DFT results

crystal  symmetry  method  result
Sr3CoN3  No. 176  r2SCAN  magnitude of the Co quadrupole coupling constant 99.7 MHz; highest zero-field quadrupole resonance frequency of the Co nuclei 21.4 MHz; N-site Vzz -1.77 ×10²¹ V/m²; asymmetry parameter η of the N EFG tensor 0.52; magnitude of the N quadrupole coupling constant 0.877 MHz; highest zero-field quadrupole resonance frequency of the N nuclei 0.773 MHz
Zr3Ti2In3  No. 193  r2SCAN  magnitude of the Ti quadrupole coupling constant 18.3 MHz; highest zero-field quadrupole resonance frequency of the Ti nuclei 3.91 MHz; In-site Vzz 10.4 ×10²¹ V/m²; asymmetry parameter η of the In EFG tensor 0.00; magnitude of the In quadrupole coupling constant 195 MHz; highest zero-field quadrupole resonance frequency of the In nuclei 32.5 MHz
Ba2Zn  No. 139  r²SCAN+rVV10  magnitude of the Zn quadrupole coupling constant 2.95 MHz; highest zero-field quadrupole resonance frequency of the Zn nuclei 0.886 MHz
Rb2PtClF3  No. 38  r2SCAN  magnitude of the Cl quadrupole coupling constant 41.9 MHz; highest zero-field quadrupole resonance frequency of the Cl nuclei 20.9 MHz
RbLa2AuS4  No. 63  r²SCAN+rVV10  magnitude of the La quadrupole coupling constant 15.8 MHz; highest zero-field quadrupole resonance frequency of the La nuclei 3.30 MHz
Sr2BeGe2O7  P-421m  r2SCAN  magnitude of the Be quadrupole coupling constant 0.196 MHz; highest zero-field quadrupole resonance frequency of the Be nuclei 0.098 MHz; Ge-site Vzz 9.16 ×10²¹ V/m²; asymmetry parameter η of the Ge EFG tensor 0.49; magnitude of the Ge quadrupole coupling constant 43.4 MHz; highest zero-field quadrupole resonance frequency of the Ge nuclei 7.09 MHz
LaZn  No. 51  r2SCAN  magnitude of the Zn quadrupole coupling constant 1.50 MHz; highest zero-field quadrupole resonance frequency of the Zn nuclei 0.414 MHz
CaNi2Sn  No. 166  r2SCAN  magnitude of the Ni quadrupole coupling constant 13.2 MHz; highest zero-field quadrupole resonance frequency of the Ni nuclei 6.59 MHz; Sn-site Vzz 24.1 ×10²¹ V/m²; asymmetry parameter η of the Sn EFG tensor 0.00
CrCoIr2  No. 63  r2SCAN  magnitude of the Co quadrupole coupling constant 13.7 MHz; highest zero-field quadrupole resonance frequency of the Co nuclei 2.93 MHz
TiCoP  No. 62  r2SCAN  magnitude of the Co quadrupole coupling constant 14.6 MHz; highest zero-field quadrupole resonance frequency of the Co nuclei 2.96 MHz; P-site Vzz 1.62 ×10²¹ V/m²; asymmetry parameter η of the P EFG tensor 0.26
RbK(OH)Cl  No. 11  r2SCAN  magnitude of the K quadrupole coupling constant 2.82 MHz; highest zero-field quadrupole resonance frequency of the K nuclei 1.55 MHz; O-site Vzz 14.5 ×10²¹ V/m²; asymmetry parameter η of the O EFG tensor 0.05; magnitude of the O quadrupole coupling constant 8.95 MHz; highest zero-field quadrupole resonance frequency of the O nuclei 2.68 MHz
Rb2Cu(H2P2O7)2·2H2O  No. 2  r²SCAN+U  magnitude of the Cu quadrupole coupling constant 130 MHz; highest zero-field quadrupole resonance frequency of the Cu nuclei 65.3 MHz
CrNiB  No. 12  r2SCAN  magnitude of the Ni quadrupole coupling constant 6.54 MHz; highest zero-field quadrupole resonance frequency of the Ni nuclei 3.32 MHz; B-site Vzz 0.17 ×10²¹ V/m²; asymmetry parameter η of the B EFG tensor 0.83; magnitude of the B quadrupole coupling constant 0.163 MHz; highest zero-field quadrupole resonance frequency of the B nuclei 0.090 MHz
Pd7InGa2  No. 139  r2SCAN  magnitude of the Ga quadrupole coupling constant 2.50 MHz; highest zero-field quadrupole resonance frequency of the Ga nuclei 1.25 MHz
NiMoO4·H2O  C2/c  r²SCAN+U  magnitude of the Mo quadrupole coupling constant 1.66 MHz; highest zero-field quadrupole resonance frequency of the Mo nuclei 0.440 MHz; H-site Vzz 3.26 ×10²¹ V/m²; asymmetry parameter η of the H EFG tensor 0.09; magnitude of the H quadrupole coupling constant 0.225 MHz; highest zero-field quadrupole resonance frequency of the H nuclei 0.174 MHz
C14H18ClCuN4S2  P-1  r²SCAN+rVV10  magnitude of the Cl quadrupole coupling constant 11.8 MHz; highest zero-field quadrupole resonance frequency of the Cl nuclei 6.22 MHz
Ti4MoBi  No. 12  r2SCAN  magnitude of the Bi quadrupole coupling constant 181 MHz; highest zero-field quadrupole resonance frequency of the Bi nuclei 29.5 MHz
BaSrZn5  No. 62  r2SCAN  magnitude of the Sr quadrupole coupling constant 15.8 MHz; highest zero-field quadrupole resonance frequency of the Sr nuclei 2.56 MHz
Sc9ZrIn2  No. 123  r2SCAN  magnitude of the In quadrupole coupling constant 77.0 MHz; highest zero-field quadrupole resonance frequency of the In nuclei 12.8 MHz
ZrNb2B4  No. 71  r2SCAN  magnitude of the Nb quadrupole coupling constant 34.1 MHz; highest zero-field quadrupole resonance frequency of the Nb nuclei 5.69 MHz
K2Sc2HfS6  No. 12  r2SCAN  magnitude of the Sc quadrupole coupling constant 1.52 MHz; highest zero-field quadrupole resonance frequency of the Sc nuclei 0.318 MHz; Hf-site Vzz -1.92 ×10²¹ V/m²; asymmetry parameter η of the Hf EFG tensor 0.83; magnitude of the Hf quadrupole coupling constant 156 MHz; highest zero-field quadrupole resonance frequency of the Hf nuclei 31.0 MHz
Cs2NaInP2  No. 72  r²SCAN+rVV10  magnitude of the Na quadrupole coupling constant 2.68 MHz; highest zero-field quadrupole resonance frequency of the Na nuclei 1.35 MHz; In-site Vzz -0.74 ×10²¹ V/m²; asymmetry parameter η of the In EFG tensor 0.77; magnitude of the In quadrupole coupling constant 13.9 MHz; highest zero-field quadrupole resonance frequency of the In nuclei 2.19 MHz
Cs2HfSeS2  No. 63  r²SCAN+rVV10  magnitude of the Hf quadrupole coupling constant 1201 MHz; highest zero-field quadrupole resonance frequency of the Hf nuclei 254 MHz; Se-site Vzz -2.26 ×10²¹ V/m²; asymmetry parameter η of the Se EFG tensor 0.44; S-site Vzz 0.28 ×10²¹ V/m²; asymmetry parameter η of the S EFG tensor 0.04
C10H20Cl2CuN4O10  No. 2  r²SCAN+rVV10  magnitude of the Cl quadrupole coupling constant 69.6 MHz; highest zero-field quadrupole resonance frequency of the Cl nuclei 34.9 MHz
Mg3MnCl8  R-3m  r²SCAN+U+rVV10  magnitude of the Mn quadrupole coupling constant 7.45 MHz; highest zero-field quadrupole resonance frequency of the Mn nuclei 2.23 MHz
Mg3Cu2Zn  P4/mmm  r2SCAN  magnitude of the Zn quadrupole coupling constant 1.19 MHz; highest zero-field quadrupole resonance frequency of the Zn nuclei 0.356 MHz
LiN3·H2O  P63/mcm  r2SCAN  magnitude of the H quadrupole coupling constant 0.254 MHz; highest zero-field quadrupole resonance frequency of the H nuclei 0.199 MHz
CsMnInCl4  No. 11  r²SCAN+U+rVV10  magnitude of the Mn quadrupole coupling constant 10.9 MHz; highest zero-field quadrupole resonance frequency of the Mn nuclei 3.05 MHz; In-site Vzz -5.31 ×10²¹ V/m²; asymmetry parameter η of the In EFG tensor 0.56; magnitude of the In quadrupole coupling constant 99.1 MHz; highest zero-field quadrupole resonance frequency of the In nuclei 16.1 MHz
Sr2PdCuSb2  No. 187  r²SCAN+rVV10  magnitude of the Pd quadrupole coupling constant 80.7 MHz; highest zero-field quadrupole resonance frequency of the Pd nuclei 24.2 MHz; Cu-site Vzz 5.81 ×10²¹ V/m²; asymmetry parameter η of the Cu EFG tensor 0.00; magnitude of the Cu quadrupole coupling constant 30.9 MHz; highest zero-field quadrupole resonance frequency of the Cu nuclei 15.5 MHz
La2Fe5B4  Fmmm  r2SCAN  magnitude of the B quadrupole coupling constant 0.542 MHz; highest zero-field quadrupole resonance frequency of the B nuclei 0.271 MHz
ordered Ba0.5Ca0.5S  No. 129  r²SCAN+rVV10  magnitude of the Ca quadrupole coupling constant 2.64 MHz; highest zero-field quadrupole resonance frequency of the Ca nuclei 0.567 MHz
Cu3B7O13Br  F-43c  r²SCAN+U  magnitude of the Br quadrupole coupling constant 0.040 MHz; highest zero-field quadrupole resonance frequency of the Br nuclei 0.020 MHz